Calculated properties

| formula | system | method | remark | Co 2p3/2 binding energy (referenced to the Fermi level, calibrated to one measured line) [eV] |
|---|---|---|---|---|
| pristine cobalt (0001) substrate | surface Co atom (bonded to 9 Co, and to Cl of the adsorbate; level with the adsorbate-free surface's top heavy atom; one of 3 alike) beside the adsorbed product of the step HfCl4 → HfCl3* + Cl*, surface concentration Γ = 1.19 nm⁻² | RPBE ΔSCF on r²SCAN+rVV10 geometries | its lab check passed, but had no case like this; its calibration, in a metal, may not carry over; the product may have lower forms; about the mean of a spin-split line | 778.09 |
| adsorbate-free (111) surface of CoSi2 with Si/Co/Si as its top three atomic layers | surface Co atom (bonded to 7 Si, and to Si of the adsorbate; 0.6 Å below the adsorbate-free surface's top heavy atom) beside intact adsorbed Si(OEt)4, surface concentration Γ = 0.91 nm⁻² | r²SCAN ΔSCF on r²SCAN+rVV10 geometries | its lab check passed, but had no case like this; its calibration, in a metal, may not carry over | 778.87 |